Within MS0, NdOAt (space group P4/nmm) is found to have a largest spin moment on one atom of 2.574 μB.